At the DFT-r2SCAN level, BaMg₂Si₂ (I4/mmm) shows a crystal density of 3.37 g cm⁻³, an energy relative to competing phases of -9 meV per atom, a cohesion energy of 3.36 eV/atom and a DOS at the Fermi level of 0.15 per eV per atom.
According to r2SCAN+rVV10, NaLi₄InO₄ (P2/c) has a crystal density of 4.00 g cm⁻³, an energy relative to competing phases of 30 meV per atom and a cohesion energy of 4.11 eV/atom.
According to DFT-r2SCAN, Tc5Pt3B (Cm) has a crystal density of 14.54 g cm⁻³, a cohesion energy of 6.19 eV/atom and a DOS at the Fermi level of 0.865 per eV per atom.
At the DFT-r2SCAN level, BaBe₂Si₂ (I4/mmm) shows a crystal density of 3.94 g cm⁻³, an energy relative to competing phases of 148 meV per atom, a cohesion energy of 3.92 eV/atom and a DOS at the Fermi level of 0.14 per eV per atom.
At the DFT-r2SCAN level, CaZnNCl (P6₃mc) shows a crystal density of 3.86 g cm⁻³, an energy relative to competing phases of 150 meV per atom and a cohesion energy of 3.63 eV/atom.
According to DFT-PBEsol, Rb2TlIBr2 (P-3m1) has a crystal density of 5.27 g cm⁻³.
At the DFT-r2SCAN level, PbSiO₄ (I4₁/amd) shows a crystal density of 7.13 g cm⁻³, an energy relative to competing phases of 131 meV per atom and a cohesion energy of 5.00 eV/atom.
At the DFT-r2SCAN level, CsAgICl (Cmc21) shows a crystal density of 4.64 g cm⁻³, an energy relative to competing phases of 36 meV per atom and a cohesion energy of 2.77 eV/atom.
At the DFT-r2SCAN level, CaZrHg₆ (Fm3̄m) shows a crystal density of 12.19 g cm⁻³, a cohesion energy of 1.57 eV/atom and a DOS at the Fermi level of 0.674 per eV per atom.
According to optB86b-vdW, ordered TaTe₀.₅Se₀.₅ (P6̄m2) has a crystal density of 12.19 g cm⁻³, an energy relative to competing phases of 444 meV per atom and a DOS at the Fermi level of 0.91 per eV per atom.
According to DFT-r2SCAN, ZrV2H3 (C2) has a crystal density of 5.79 g cm⁻³, an energy relative to competing phases of 49 meV per atom, a cohesion energy of 4.04 eV/atom and a DOS at the Fermi level of 0.38 per eV per atom.
According to r2SCAN+rVV10, BrCl₆ (P622) has a crystal density of 2.03 g cm⁻³, an energy relative to competing phases of 76 meV per atom and a cohesion energy of 1.45 eV/atom.
At the r2SCAN+rVV10 level, Th₃Pd₅ (P6̄2m) shows a crystal density of 11.81 g cm⁻³, an energy relative to competing phases of -6 meV per atom, a cohesion energy of 6.03 eV/atom and a DOS at the Fermi level of 0.52 per eV per atom.
At the DFT-r2SCAN level, PtSbTe (P2₁3) shows a crystal density of 10.26 g cm⁻³, an energy relative to competing phases of 51 meV per atom, a cohesion energy of 3.93 eV/atom and a DOS at the Fermi level of 0.43 per eV per atom.
According to r2SCAN+rVV10, Ba₂YNbO₆ (BYNO) (Fm3̄m) has a crystal density of 6.12 g cm⁻³ and a cohesion energy of 6.73 eV/atom. Measurements on Ba2YNbO6 (Fm-3m) find a density of 6.11 g/cm³.
According to DFT-r2SCAN, KLa5Ti5O18 (R3) has a crystal density of 5.92 g cm⁻³, an energy relative to competing phases of 17 meV per atom and a cohesion energy of 6.81 eV/atom.